According to DFT-PBEsol, TaNbP<sub>2</sub> (#156) has a volume of 16 Å³ per atom.